Calculated properties

Calculations on K3BP2 (space group C2/c) with r²SCAN yield a r2SCAN electronic dielectric constant of 4.05. With r2SCAN+rVV10, we obtain for BiTeI (space group Pnma) a theoretical direct band gap of 1.44 eV. Experimentally, BiTeI (P-3m1) has a band gap of 0.38 eV. Calculations on ZrSe2Cl2 (space group C2/m) with r2SCAN+rVV10 yield a crystallographic density D_x of 4.28 g/cm3, an E_hull (compound itself excluded from the hull) of -9 meV/atom and an energy of cohesion of 4.39 eV/atom. Calculations on ThTe4 (space group P4/nmm) with rev-vdW-DF2 yield a heat of formation of -0.72 eV/atom. With r²SCAN, we obtain for CdPd5P (space group P4/mmm) a crystallographic density D_x of 10.35 g/cm3, an E_hull (compound itself excluded from the hull) of -32 meV/atom, an energy of cohesion of 4.06 eV/atom and a density of states at the Fermi level of 0.30 per eV per atom. With strained cells' levels (r2SCAN, without spin-orbit coupling), we obtain for beryllium telluride (BeTe) (space group P4/nmm) (temperature: 300, bands: hse06, carriers: holes, doping: 19) a deformation potential E_def of the valence band of 4.0 eV. Calculations on Al4ZrSc (space group R-3m) with r²SCAN yield a heat of formation of -0.57 eV/atom. Calculations on BeNiCoSi (space group P42/mmc) with r²SCAN yield a shear modulus of 119.1 GPa and a tensile modulus of 303 GPa.